Relaxed structures from a DFT study of interstitial H in amorphous SnO2

They can include metastable forms and reference structures, such as a clean host or a free molecule. Learned potentials proposed many of the starting structures, and made any amorphous part.

A periodic cell (1 H, 104 O and 52 Sn atoms, charge +1), relaxed in r2SCAN:
157
Lattice="12.5653 0 0 0 12.5653 0 0 0 12.5653" pbc="T T T"
O 7.357 5.598 0.042
Sn 4.56 8.145 0.027
Sn 4.621 12.062 0.014
O 12.533 0.953 0.072
O 9.044 8.095 0.121
O 12.021 8.34 0.078
O 10.828 10.593 0.136
O 6.459 8.859 0.253
Sn 8.162 2.324 0.375
Sn 1.952 1.365 0.535
Sn 1.009 7.105 0.471
O 3.816 10.1 0.617
O 1.845 3.398 0.773
Sn 0.13 10.204 0.949
O 9.739 0.82 0.996
O 8.284 10.916 0.971
O 3.85 1.318 1.176
Sn 10.424 4.708 1.167
O 12.248 5.77 1.479
O 2.289 5.853 1.605
O 6.988 1.302 1.675
Sn 7.93 8.876 1.652
O 11.703 3.308 1.768
O 8.586 3.795 1.758
O 1.29 8.743 1.799
Sn 11.499 1.304 1.856
O 5.331 11.907 1.892
O 5.492 4.814 1.963
O 4.236 7.916 2.091
Sn 0.918 4.412 2.239
Sn 7.413 5.389 2.178
O 9.551 6.127 2.332
O 2.009 11.236 2.274
O 0.966 1.222 2.372
Sn 7.384 12.019 2.355
Sn 3.072 9.543 2.538
O 11.907 11.363 2.538
Sn 4.048 5.99 2.623
O 9.754 8.965 2.702
O 7.133 7.313 2.755
Sn 4.87 1.079 2.863
O 7.038 10.09 3.038
O 9.115 12.052 3.47
Sn 10.474 10.584 3.748
Sn 1.492 12.461 3.739
O 11.203 1.632 3.825
O 12.337 7.072 3.825
Sn 10.397 7.262 3.783
O 5.377 2.57 3.985
O 0.881 3.538 3.998
O 2.6 5.563 4.104
O 3.31 0.633 4.178
O 7.62 5.114 4.223
O 4.143 10.361 4.228
O 6.368 12.485 4.155
O 8.285 2.268 4.299
O 2.425 8.513 4.304
O 5.07 5.969 4.469
O 10.491 4.684 4.603
Sn 9.656 0.908 4.848
Sn 6.18 10.287 4.821
H 2.148 3.234 4.964
Sn 6.869 6.792 5.058
Sn 1.29 7.021 5.113
O 10.816 9.115 5.057
O 1.048 10.98 5.072
O 8.918 7.301 5.194
Sn 12.011 3.661 5.348
O 10.913 11.905 5.305
Sn 6.557 1.658 5.352
Sn 8.792 3.993 5.405
O 6.048 8.467 5.548
O 1.135 0.941 5.651
O 2.861 3.174 5.668
Sn 3.857 4.986 5.697
Sn 2.723 9.962 5.736
O 8.148 10.315 5.721
O 0.216 5.567 6.067
Sn 3.207 1.147 6.249
O 10.139 2.473 6.245
O 7.073 3.354 6.321
O 8.22 0.595 6.384
O 2.766 6.427 6.549
Sn 9.366 8.85 6.499
Sn 12.523 12.114 6.5
O 5.105 1.312 6.608
O 1.298 8.589 6.648
O 5.904 11.22 6.564
O 3.13 11.724 6.866
O 6.428 6.094 6.976
O 0.095 3.207 7.144
O 8.9 4.88 7.279
O 3.87 9.261 7.25
O 4.609 4.353 7.391
O 10.93 7.77 7.471
Sn 7.731 11.478 7.52
O 12.219 10.595 7.701
O 11.235 0.389 7.802
O 8.277 7.704 7.866
O 9.371 10.258 7.931
Sn 0.487 4.986 7.991
Sn 9.597 1.671 8.077
Sn 6.913 4.18 8.124
Sn 2.815 7.71 8.14
Sn 4.727 10.935 8.161
O 3.032 1.664 8.331
Sn 9.73 6.386 8.437
Sn 12.563 8.697 8.353
O 0.954 6.86 8.6
Sn 6.31 7.413 8.574
O 6.317 9.646 8.784
O 6.271 12.299 8.817
O 7.995 2.524 8.899
Sn 3.769 3.459 8.916
O 8.925 12.502 8.874
O 11.326 5.217 8.967
O 4.406 7.068 9.007
Sn 10.693 11.329 9.019
O 5.629 2.831 9.129
O 1.932 4.274 9.178
O 1.822 9.105 9.288
O 10.735 2.415 9.535
O 0.843 0.295 9.57
O 6.338 5.403 9.629
O 3.434 11.253 9.671
O 8.875 5.152 9.905
O 11.507 9.641 9.864
Sn 2.781 0.553 10.056
Sn 6.557 1.328 10.134
O 9.914 7.542 10.188
O 7.101 7.745 10.455
Sn 12.194 1.41 10.641
Sn 10.577 4.169 10.586
O 10.829 12.434 10.716
O 4.701 0.924 10.92
O 3.864 4.095 10.863
O 4.606 9.201 10.856
Sn 6.739 9.718 10.892
O 8.82 10.319 10.873
Sn 2.59 9.807 11.039
O 2.045 2.115 11.145
O 12.417 3.413 11.083
Sn 1.808 4.153 11.334
Sn 8.567 6.593 11.383
O 8.084 0.864 11.471
Sn 5.703 4.807 11.515
O 0.985 5.877 11.492
Sn 10.486 8.977 11.493
O 6.232 11.481 11.595
O 6.642 3.017 11.717
O 0.93 10.541 11.766
O 10.37 5.686 12.005
O 2.556 8.035 12.04
O 2.686 12.317 12.017
Sn 9.361 11.917 12.096
O 9.856 3.168 12.191
O 4.643 6.207 12.377

A periodic cell (1 H, 104 O and 52 Sn atoms, charge +1), relaxed in HSE06:
157
Lattice="12.5653 0 0 0 12.5653 0 0 0 12.5653" pbc="T T T"
O 12.542 0.976 0.044
O 7.355 5.605 0.039
Sn 4.626 12.037 0.008
Sn 4.548 8.142 0.051
O 9.045 8.098 0.12
O 12.023 8.322 0.053
O 10.824 10.583 0.095
Sn 8.166 2.323 0.348
O 6.453 8.841 0.25
Sn 1.958 1.348 0.525
Sn 1.016 7.092 0.483
O 3.83 10.089 0.664
O 1.828 3.376 0.77
O 9.762 0.804 0.94
Sn 0.097 10.148 0.947
O 8.287 10.915 0.969
O 3.83 1.287 1.196
Sn 10.412 4.726 1.182
O 12.252 5.778 1.492
O 2.291 5.825 1.64
Sn 7.922 8.88 1.645
O 7.051 1.293 1.657
O 11.691 3.322 1.749
O 8.575 3.822 1.722
Sn 11.492 1.326 1.8
O 1.283 8.723 1.802
O 5.358 11.928 1.865
O 5.479 4.87 1.98
O 4.205 7.899 2.107
Sn 0.902 4.398 2.211
Sn 7.403 5.397 2.181
O 0.948 1.183 2.347
O 2.021 11.226 2.32
Sn 7.392 12.021 2.349
O 9.567 6.122 2.364
Sn 3.058 9.538 2.548
O 11.907 11.251 2.53
Sn 4.031 5.996 2.677
O 7.156 7.313 2.738
O 9.733 8.97 2.711
Sn 4.845 1.037 2.875
O 7.032 10.097 3.028
O 9.107 12.039 3.474
O 11.183 1.56 3.74
Sn 10.464 10.584 3.749
Sn 1.49 12.467 3.743
Sn 10.371 7.296 3.792
O 5.396 2.541 3.932
O 12.297 7.073 3.892
O 0.859 3.578 3.99
O 6.36 12.483 4.138
O 3.298 0.634 4.186
O 7.64 5.124 4.228
O 2.592 5.618 4.155
O 4.152 10.344 4.236
O 8.299 2.289 4.297
O 2.396 8.55 4.317
O 5.072 5.931 4.504
O 10.491 4.681 4.642
Sn 9.661 0.919 4.816
Sn 6.184 10.271 4.812
H 2.171 3.231 4.953
Sn 6.868 6.767 5.085
Sn 1.282 7.066 5.132
O 10.773 9.129 5.064
O 1.058 11.005 5.088
O 8.909 7.304 5.208
Sn 6.564 1.67 5.316
O 10.91 11.919 5.296
Sn 12.059 3.79 5.385
Sn 8.796 3.986 5.417
O 6.048 8.448 5.505
O 2.879 3.179 5.646
O 1.149 0.933 5.667
Sn 3.824 5.017 5.734
Sn 2.732 9.989 5.738
O 8.136 10.299 5.721
O 0.243 5.615 6.12
O 10.133 2.455 6.241
O 8.201 0.592 6.32
Sn 3.215 1.144 6.255
O 7.073 3.357 6.311
Sn 9.346 8.845 6.513
Sn 12.509 12.122 6.487
O 5.111 1.313 6.56
O 2.76 6.469 6.57
O 5.914 11.18 6.568
O 1.288 8.611 6.657
O 3.161 11.731 6.86
O 6.438 6.093 6.997
O 0.087 3.265 7.16
O 8.899 4.88 7.289
O 3.849 9.275 7.251
O 4.584 4.36 7.4
O 10.915 7.782 7.495
Sn 7.74 11.514 7.469
O 12.213 10.61 7.697
O 11.26 0.399 7.809
O 8.275 7.697 7.88
O 9.347 10.273 7.92
Sn 0.493 5.016 8.047
Sn 9.622 1.689 8.067
Sn 6.926 4.168 8.117
Sn 2.813 7.737 8.152
Sn 4.743 10.918 8.168
O 3.057 1.667 8.338
Sn 12.556 8.715 8.346
Sn 9.723 6.387 8.453
O 0.954 6.888 8.615
Sn 6.309 7.395 8.597
O 6.268 9.602 8.819
O 6.292 12.282 8.801
O 8.939 12.521 8.812
O 8.002 2.517 8.868
Sn 3.782 3.456 8.925
O 11.323 5.228 8.987
O 4.404 7.085 8.995
Sn 10.682 11.333 8.994
O 5.641 2.823 9.111
O 1.947 4.278 9.186
O 1.812 9.112 9.298
O 10.728 2.42 9.541
O 0.866 0.322 9.591
O 6.348 5.388 9.615
O 3.437 11.251 9.658
O 11.483 9.644 9.844
O 8.892 5.155 9.921
Sn 2.803 0.55 10.058
Sn 6.561 1.321 10.11
O 9.913 7.531 10.203
O 7.11 7.73 10.46
Sn 12.178 1.399 10.625
Sn 10.586 4.167 10.6
O 10.81 12.429 10.689
O 4.726 0.901 10.909
O 3.881 4.098 10.854
O 4.574 9.207 10.895
Sn 6.725 9.694 10.895
O 8.796 10.308 10.873
O 12.436 3.396 11.044
Sn 2.58 9.796 11.044
O 2.104 2.113 11.159
Sn 1.826 4.127 11.335
O 8.07 0.856 11.447
Sn 8.572 6.591 11.396
Sn 5.717 4.817 11.501
O 1.018 5.842 11.532
Sn 10.477 8.975 11.48
O 6.218 11.445 11.593
O 6.651 3.032 11.705
O 0.956 10.537 11.813
O 10.366 5.671 12.018
O 2.71 12.308 12.008
O 2.546 8.039 12.064
Sn 9.346 11.902 12.078
O 9.861 3.163 12.19
O 4.662 6.224 12.328

A periodic cell (1 H, 104 O and 52 Sn atoms, charge -1), relaxed in r2SCAN:
157
Lattice="12.5653 0 0 0 12.5653 0 0 0 12.5653" pbc="T T T"
O 0.034 1.006 0.047
O 7.34 5.608 0.031
O 12.03 8.294 0.019
Sn 4.654 12.058 0.015
Sn 4.558 8.148 0.051
O 9.066 8.118 0.111
O 10.866 10.616 0.082
Sn 8.168 2.328 0.297
O 6.468 8.827 0.264
Sn 1.045 7.058 0.424
Sn 2.002 1.393 0.503
O 1.904 3.435 0.681
O 3.835 10.109 0.677
O 9.575 0.857 0.881
Sn 0.12 10.074 0.929
O 8.34 10.899 0.939
O 3.92 1.346 1.111
Sn 10.433 4.68 1.16
O 12.287 5.721 1.388
O 2.324 5.855 1.597
O 6.939 1.374 1.659
O 8.569 3.772 1.709
Sn 7.938 8.838 1.654
O 11.684 3.287 1.824
O 1.331 8.669 1.76
Sn 11.511 1.277 1.912
O 5.379 11.943 1.882
O 5.479 4.8 1.952
O 4.245 7.915 2.102
Sn 0.959 4.382 2.174
Sn 7.407 5.352 2.164
O 9.564 6.079 2.332
O 1.876 11.209 2.303
Sn 7.466 12.082 2.276
O 1.157 1.329 2.37
Sn 3.052 9.553 2.53
H 11.626 11.671 2.521
Sn 4.069 5.993 2.648
O 7.094 7.275 2.739
O 11.725 10.699 2.707
Sn 4.987 1.18 2.778
O 9.622 8.81 2.83
O 7.057 10.142 2.944
O 9.184 12.166 3.412
Sn 1.661 0.014 3.747
O 12.391 7.032 3.757
O 1.014 3.637 3.943
Sn 10.436 7.097 3.871
O 5.424 2.62 4.003
Sn 10.067 10.413 4.014
O 2.662 5.59 4.109
O 6.442 12.5 4.112
O 3.469 0.698 4.17
O 11.392 1.903 4.214
O 7.638 5.107 4.202
O 4.161 10.397 4.193
O 8.361 2.301 4.287
O 2.449 8.536 4.285
O 5.1 5.937 4.49
O 10.531 4.808 4.684
Sn 6.218 10.35 4.711
Sn 9.752 0.977 4.884
Sn 6.875 6.815 5.003
Sn 1.337 7.006 5.064
O 10.879 8.961 5.137
O 1.145 11.053 5.053
Sn 12.098 3.598 5.22
O 10.939 11.902 5.242
Sn 6.636 1.671 5.32
O 8.923 7.199 5.26
Sn 8.825 4.051 5.435
O 6.119 8.539 5.441
O 8.416 10.206 5.352
O 1.248 0.97 5.66
Sn 3.864 4.92 5.705
Sn 2.761 9.977 5.718
O 0.271 5.578 6.015
Sn 3.305 1.214 6.246
O 8.24 0.553 6.327
O 9.996 2.544 6.349
O 2.974 3.229 6.266
O 7.065 3.401 6.279
Sn 12.55 12.151 6.423
O 2.826 6.447 6.515
Sn 9.384 8.775 6.523
O 5.229 1.213 6.585
O 1.333 8.606 6.619
O 6.114 11.084 6.562
O 3.285 11.729 6.806
O 6.523 6.231 6.951
O 12.527 3.229 7.106
O 3.914 9.25 7.217
O 8.868 4.92 7.322
O 4.761 4.651 7.49
O 10.949 7.751 7.522
O 12.253 10.621 7.646
Sn 7.768 11.596 7.59
O 11.253 0.427 7.737
O 9.367 10.354 7.802
Sn 0.477 4.976 7.912
O 8.327 7.774 7.96
Sn 9.634 1.756 8.139
Sn 6.871 4.228 8.075
Sn 2.846 7.695 8.106
Sn 4.775 10.933 8.111
O 3.122 1.564 8.344
Sn 0.034 8.704 8.304
Sn 9.739 6.378 8.476
O 0.98 6.854 8.547
Sn 6.331 7.444 8.587
Sn 3.728 3.461 8.674
O 6.315 9.649 8.822
O 6.273 12.313 8.814
O 7.971 2.56 8.881
O 8.985 12.562 8.894
O 5.589 2.846 9.037
O 11.36 5.238 8.968
Sn 10.756 11.37 8.959
O 1.909 4.232 9.089
O 4.427 7.157 9.065
O 1.842 9.1 9.257
O 0.873 0.281 9.555
O 10.781 2.436 9.583
O 6.421 5.455 9.614
O 3.462 11.231 9.626
O 11.499 9.653 9.798
O 8.928 5.146 9.947
Sn 2.823 0.53 10.051
Sn 6.526 1.41 10.09
O 9.937 7.539 10.207
O 7.129 7.756 10.473
Sn 10.661 4.214 10.609
Sn 12.258 1.415 10.651
O 3.888 4.124 10.691
O 10.864 12.443 10.682
O 8.828 10.33 10.829
O 4.734 0.896 10.914
O 4.622 9.245 10.91
Sn 6.748 9.711 10.915
Sn 2.604 9.812 11.002
O 2.099 2.108 11.1
O 12.485 3.437 11.074
Sn 1.882 4.158 11.244
O 8.036 0.889 11.368
Sn 5.682 4.837 11.435
O 1.063 5.89 11.406
Sn 8.587 6.59 11.406
Sn 10.491 9.005 11.456
O 6.279 11.462 11.643
O 6.628 3.055 11.66
O 0.949 10.51 11.769
O 10.398 5.716 12.03
O 2.576 8.048 12.014
Sn 9.353 11.944 12.036
O 2.722 12.292 12.007
O 9.89 3.201 12.172
O 4.633 6.212 12.336

A periodic cell (1 H, 104 O and 52 Sn atoms, charge -1), relaxed in HSE06:
157
Lattice="12.5653 0 0 0 12.5653 0 0 0 12.5653" pbc="T T T"
O 0.061 1.02 0.029
O 7.343 5.615 0.029
Sn 4.657 12.032 0.013
O 9.068 8.124 0.112
Sn 4.544 8.151 0.077
O 10.87 10.611 0.05
Sn 8.169 2.319 0.279
O 6.462 8.816 0.264
Sn 1.045 7.046 0.436
Sn 2.023 1.391 0.495
O 1.898 3.425 0.668
O 3.845 10.101 0.727
O 9.574 0.852 0.822
Sn 0.098 10.042 0.921
O 8.345 10.9 0.938
O 3.93 1.32 1.113
Sn 10.42 4.673 1.17
O 12.284 5.717 1.389
O 6.971 1.359 1.65
O 2.316 5.834 1.62
O 8.55 3.786 1.682
Sn 7.934 8.84 1.65
O 11.67 3.275 1.814
O 1.31 8.662 1.763
Sn 11.524 1.249 1.889
O 5.409 11.945 1.859
O 5.467 4.845 1.962
Sn 0.938 4.359 2.141
O 4.211 7.899 2.116
Sn 7.397 5.354 2.168
O 1.867 11.195 2.342
Sn 7.484 12.08 2.275
O 1.2 1.326 2.362
O 9.579 6.06 2.358
Sn 3.03 9.546 2.544
H 11.626 11.639 2.524
Sn 4.048 5.994 2.683
O 7.114 7.271 2.722
O 11.697 10.669 2.683
Sn 4.999 1.15 2.768
O 9.606 8.814 2.841
O 7.072 10.147 2.942
O 9.189 12.172 3.42
Sn 1.688 0.024 3.75
O 12.357 7.054 3.803
O 0.993 3.703 3.93
Sn 10.413 7.117 3.877
O 5.465 2.592 3.953
Sn 10.05 10.418 4.02
O 2.663 5.638 4.147
O 6.445 12.488 4.099
O 3.49 0.693 4.17
O 7.651 5.119 4.207
O 4.16 10.38 4.197
O 11.422 1.929 4.29
O 8.386 2.319 4.293
O 2.419 8.557 4.297
O 5.103 5.899 4.51
O 10.525 4.813 4.738
Sn 6.215 10.347 4.698
Sn 9.773 0.999 4.881
Sn 6.867 6.801 5.017
Sn 1.324 7.022 5.076
O 10.848 8.977 5.148
O 1.16 11.073 5.063
Sn 12.106 3.629 5.226
O 10.94 11.913 5.233
Sn 6.653 1.677 5.289
O 8.911 7.211 5.262
O 6.105 8.526 5.377
O 8.411 10.2 5.351
Sn 8.823 4.056 5.453
O 1.281 0.951 5.67
Sn 3.844 4.942 5.732
Sn 2.763 9.991 5.72
O 0.291 5.593 6.036
Sn 3.334 1.216 6.245
O 3.004 3.217 6.205
O 8.231 0.541 6.267
O 7.062 3.403 6.272
O 9.957 2.541 6.381
Sn 12.546 12.162 6.405
O 5.256 1.204 6.548
O 2.82 6.466 6.533
Sn 9.367 8.777 6.53
O 1.324 8.615 6.624
O 6.132 11.029 6.57
O 3.323 11.734 6.8
O 6.502 6.244 6.96
O 12.517 3.265 7.106
O 3.888 9.259 7.219
O 8.84 4.935 7.336
O 4.748 4.631 7.498
O 10.931 7.763 7.538
Sn 7.773 11.629 7.546
O 12.255 10.638 7.639
O 11.27 0.432 7.733
O 9.342 10.364 7.795
Sn 0.471 4.993 7.927
O 8.32 7.768 7.96
Sn 6.865 4.217 8.068
Sn 2.835 7.707 8.111
Sn 4.784 10.917 8.113
Sn 9.648 1.773 8.16
O 3.144 1.579 8.345
Sn 0.024 8.716 8.29
Sn 9.727 6.382 8.488
O 0.968 6.87 8.547
Sn 6.323 7.429 8.605
Sn 3.738 3.465 8.707
O 8.994 0.009 8.847
O 6.288 12.299 8.793
O 7.965 2.553 8.868
O 6.265 9.61 8.854
Sn 10.75 11.375 8.931
O 5.596 2.841 9.037
O 11.35 5.24 8.972
O 1.919 4.245 9.082
O 4.417 7.171 9.052
O 1.827 9.095 9.264
O 0.894 0.311 9.575
O 10.777 2.437 9.606
O 6.423 5.443 9.604
O 3.457 11.227 9.614
O 11.477 9.659 9.774
Sn 2.843 0.53 10.05
O 8.943 5.157 9.963
Sn 6.525 1.402 10.074
O 9.936 7.535 10.219
O 7.138 7.745 10.475
Sn 10.67 4.221 10.621
Sn 12.251 1.405 10.652
O 3.895 4.138 10.692
O 10.851 12.438 10.655
O 8.81 10.321 10.836
O 4.753 0.871 10.899
O 4.592 9.254 10.949
Sn 6.734 9.688 10.919
O 12.498 3.424 11.044
Sn 2.593 9.795 10.996
O 2.153 2.113 11.106
Sn 1.889 4.143 11.238
O 8.015 0.881 11.347
Sn 5.697 4.847 11.431
O 1.088 5.869 11.436
Sn 8.597 6.59 11.421
Sn 10.484 9.009 11.442
O 6.264 11.43 11.637
O 6.629 3.064 11.66
O 0.977 10.513 11.806
O 10.396 5.705 12.045
O 2.565 8.055 12.042
Sn 9.34 11.935 12.018
O 2.745 12.293 12.002
O 9.882 3.213 12.17
O 4.656 6.234 12.298
O 12.036 8.288 12.556

A periodic cell (104 O and 52 Sn atoms), relaxed in r2SCAN:
156
Lattice="12.5653 0 0 0 12.5653 0 0 0 12.5653" pbc="T T T"
O 7.361 5.6 0.049
Sn 4.637 12.064 0.04
O 12.535 0.953 0.087
Sn 4.571 8.134 0.055
O 9.058 8.097 0.124
O 12.026 8.322 0.125
O 10.843 10.589 0.138
O 6.48 8.823 0.265
Sn 8.186 2.331 0.372
Sn 1.04 7.102 0.485
Sn 1.949 1.362 0.561
O 3.852 10.097 0.674
O 1.864 3.4 0.776
O 9.752 0.835 0.978
Sn 0.112 10.184 1.039
O 8.308 10.923 0.965
O 3.836 1.329 1.214
Sn 10.447 4.701 1.177
O 12.273 5.756 1.453
O 2.322 5.86 1.63
O 6.99 1.332 1.663
Sn 7.949 8.86 1.659
O 11.71 3.291 1.767
O 8.601 3.792 1.76
O 1.323 8.723 1.827
Sn 11.494 1.292 1.882
O 5.331 11.943 1.914
O 5.505 4.827 1.992
O 4.264 7.901 2.118
Sn 0.943 4.42 2.24
Sn 7.431 5.379 2.189
O 2.004 11.219 2.342
Sn 7.392 12.05 2.326
O 0.951 1.178 2.378
O 9.587 6.112 2.353
Sn 3.104 9.543 2.563
O 11.839 11.274 2.622
Sn 4.07 5.987 2.691
O 9.736 8.923 2.727
O 7.151 7.298 2.781
Sn 4.846 1.085 2.906
O 6.979 10.104 2.94
O 9.129 12.135 3.414
O 12.409 6.971 3.822
Sn 10.468 7.232 3.799
Sn 1.474 12.468 3.787
O 11.233 1.616 3.853
O 0.949 3.503 3.945
Sn 10.3 10.538 3.862
O 5.351 2.574 4.039
O 2.627 5.538 4.128
O 3.293 0.655 4.209
O 7.658 5.082 4.23
O 6.396 12.488 4.156
O 8.3 2.267 4.317
O 2.471 8.521 4.323
O 4.224 10.345 4.253
O 5.088 5.938 4.545
O 10.566 4.639 4.626
Sn 6.302 10.277 4.786
Sn 9.671 0.909 4.867
O 10.927 9.027 5.046
Sn 6.912 6.761 5.064
Sn 1.358 7.009 5.125
O 1.088 10.979 5.128
O 8.992 7.212 5.221
Sn 12.153 3.654 5.321
O 8.43 10.216 5.306
O 10.891 11.889 5.34
Sn 6.587 1.66 5.37
Sn 8.855 3.99 5.432
O 6.203 8.483 5.587
O 1.112 0.942 5.678
Sn 3.841 4.875 5.73
Sn 2.784 9.981 5.743
O 0.299 5.546 6.076
O 2.857 3.217 6.189
Sn 3.217 1.23 6.265
O 10.116 2.434 6.273
O 7.109 3.36 6.333
O 8.223 0.556 6.401
O 2.84 6.432 6.546
Sn 9.412 8.826 6.452
Sn 12.511 12.106 6.513
O 5.149 1.224 6.605
O 6.095 11.109 6.591
O 1.358 8.591 6.667
O 3.225 11.748 6.848
O 6.572 6.136 7.007
O 12.541 3.211 7.188
O 8.962 4.873 7.303
O 3.925 9.278 7.257
O 4.749 4.548 7.492
O 10.968 7.782 7.492
O 12.215 10.579 7.707
Sn 7.738 11.569 7.659
O 11.243 0.38 7.839
O 9.356 10.344 7.804
O 8.348 7.774 7.899
Sn 0.506 4.969 7.998
Sn 9.631 1.703 8.112
Sn 6.906 4.206 8.122
Sn 2.864 7.71 8.133
Sn 4.753 10.972 8.145
O 3.102 1.597 8.392
Sn 9.762 6.395 8.448
Sn 0.043 8.689 8.358
O 1.005 6.849 8.595
Sn 6.368 7.455 8.572
Sn 3.765 3.456 8.797
O 6.348 9.699 8.832
O 8.006 2.539 8.913
O 6.247 12.352 8.851
O 11.372 5.257 9.006
O 4.468 7.142 9.031
Sn 10.698 11.315 9.032
O 8.955 12.538 8.955
O 5.628 2.836 9.118
O 1.934 4.232 9.172
O 1.854 9.101 9.305
O 0.87 0.283 9.601
O 10.763 2.425 9.569
O 6.406 5.432 9.652
O 3.462 11.251 9.681
O 8.918 5.157 9.916
O 11.515 9.631 9.863
Sn 2.812 0.546 10.097
Sn 6.556 1.392 10.175
O 9.941 7.542 10.21
O 7.139 7.765 10.458
Sn 10.623 4.191 10.604
Sn 12.223 1.409 10.661
O 10.86 12.426 10.728
O 3.886 4.084 10.795
O 4.619 9.224 10.906
Sn 6.748 9.72 10.927
O 8.846 10.328 10.854
O 4.728 0.924 10.985
O 12.454 3.418 11.098
Sn 2.595 9.819 11.064
O 2.059 2.098 11.176
Sn 1.859 4.144 11.33
Sn 8.581 6.588 11.391
O 8.093 0.87 11.478
Sn 5.702 4.816 11.48
O 1.046 5.876 11.497
Sn 10.517 8.97 11.514
O 6.66 3.033 11.708
O 6.261 11.474 11.651
O 0.937 10.506 11.846
O 10.388 5.697 12.026
O 2.701 12.295 12.047
O 2.576 8.043 12.057
Sn 9.384 11.918 12.096
O 9.87 3.183 12.19
O 4.644 6.2 12.354

A periodic cell (1 H, 104 O and 52 Sn atoms, charge +1), relaxed in r2SCAN:
157
Lattice="12.5653 0 0 0 12.5653 0 0 0 12.5653" pbc="T T T"
O 10.675 10.442 0.025
Sn 4.616 11.965 0.05
O 12.558 1.02 0.122
O 7.274 5.626 0.076
Sn 4.486 8.129 0.088
O 4.529 6.128 0.242
O 6.394 8.761 0.191
Sn 8.215 2.244 0.401
Sn 0.952 7.088 0.444
O 3.794 10.081 0.608
Sn 2.009 1.573 0.717
Sn 0 10.161 0.693
O 1.703 3.597 0.835
O 9.698 0.702 0.95
Sn 10.461 4.662 0.998
O 8.132 10.906 1.027
O 12.267 5.581 1.384
O 3.808 1.924 1.497
Sn 7.856 8.864 1.593
O 8.671 3.784 1.674
O 1.169 8.867 1.709
Sn 11.486 1.028 1.844
O 7.021 1.388 1.803
O 2.204 6.217 1.81
O 5.196 12.143 1.925
O 11.392 3.128 1.972
O 5.694 4.613 1.972
Sn 7.551 5.381 2.153
O 9.625 6.105 2.24
O 4.259 7.968 2.165
O 11.823 11.383 2.285
O 0.942 1.224 2.43
Sn 4.242 5.923 2.441
Sn 7.215 12.043 2.447
Sn 1.166 4.611 2.473
Sn 2.983 9.531 2.543
O 2.191 11.332 2.493
O 9.726 9.01 2.566
O 7.154 7.292 2.756
H 11.092 3.285 2.917
Sn 4.927 1.444 3.002
O 6.87 10.076 3.097
O 8.976 11.987 3.517
O 3.043 4.784 3.638
Sn 10.412 7.335 3.619
Sn 10.472 10.64 3.605
O 11.169 1.262 3.779
O 12.341 6.884 3.781
Sn 1.622 0.06 3.855
O 0.779 3.526 4.024
O 6.245 0.281 4.154
O 7.752 5.044 4.216
O 3.369 0.87 4.341
O 10.582 4.17 4.251
O 2.278 8.571 4.267
O 4.205 10.227 4.318
O 8.223 2.244 4.406
O 5.245 2.909 4.443
O 5.15 6.008 4.467
O 10.933 9.11 4.841
Sn 9.589 0.836 4.889
O 8.953 7.409 5.036
Sn 6.157 10.049 4.963
Sn 6.978 6.64 5.111
O 1.032 11.052 5.073
Sn 1.169 7.139 5.2
O 10.806 11.754 5.346
Sn 8.949 3.935 5.405
Sn 12.061 3.752 5.472
Sn 4.028 4.591 5.457
Sn 6.561 1.769 5.601
O 1.08 0.982 5.73
Sn 2.697 10.04 5.714
O 8.095 10.242 5.732
O 6.176 8.27 5.948
O 0.197 5.612 6.118
O 2.845 6.37 6.179
O 10.142 2.327 6.288
Sn 3.146 1.276 6.395
Sn 9.545 8.933 6.366
O 8.182 0.536 6.484
O 2.839 3.282 6.451
O 5.899 11.274 6.51
Sn 12.448 12.11 6.485
O 7.395 3.372 6.627
O 1.336 8.629 6.631
O 9.863 5.125 6.714
O 5.084 1.356 6.798
O 3.088 11.807 6.874
O 6.952 5.981 7.149
O 3.889 9.372 7.204
O 0.004 3.234 7.271
O 4.867 4.548 7.391
O 11.107 7.866 7.383
Sn 7.7 11.389 7.605
O 8.478 7.866 7.708
O 11.186 0.339 7.829
O 9.519 10.347 7.785
O 12.375 10.641 7.808
Sn 2.959 7.632 7.893
Sn 0.512 4.983 8.048
Sn 9.479 1.573 8.102
Sn 6.453 7.749 8.131
Sn 4.653 11.157 8.116
Sn 9.859 6.417 8.221
Sn 6.858 4.227 8.411
Sn 0.106 8.711 8.396
O 3.064 1.582 8.521
O 1.134 6.844 8.474
Sn 3.729 3.494 8.659
O 4.648 7.105 8.653
O 6.394 9.833 8.662
O 6.193 12.377 8.828
O 8.879 12.402 8.971
O 7.932 2.443 9.07
O 11.438 5.393 9.091
Sn 10.745 11.302 9.06
O 5.528 2.88 9.246
O 1.963 4.269 9.192
O 1.963 9.036 9.187
O 8.851 5.027 9.417
O 10.701 2.375 9.473
O 0.822 0.353 9.726
O 3.44 11.302 9.775
O 11.454 9.525 9.869
O 6.496 5.298 10.143
O 9.732 7.411 10.067
O 7.038 7.792 10.143
Sn 6.482 1.346 10.213
Sn 2.739 0.599 10.27
Sn 10.527 4.14 10.438
Sn 12.103 1.432 10.731
O 4.589 9.052 10.816
Sn 6.665 9.639 10.835
O 8.713 10.232 10.838
O 10.793 12.394 10.774
O 3.832 4.213 10.868
Sn 2.618 9.724 10.936
O 12.391 3.446 11.021
O 4.692 0.899 11.092
Sn 8.238 6.413 11.081
O 2.082 2.194 11.314
Sn 1.804 4.194 11.326
O 0.988 5.93 11.423
Sn 10.297 8.787 11.41
O 7.988 0.773 11.527
O 0.996 10.585 11.634
O 6.172 11.37 11.577
O 6.618 2.912 11.848
Sn 5.571 4.645 11.831
O 10.113 5.597 11.826
O 2.524 8.027 12.043
O 9.917 3.057 12.095
Sn 9.232 11.82 12.07
O 2.69 12.463 12.312
O 11.952 8.264 12.514
O 8.853 7.959 12.561
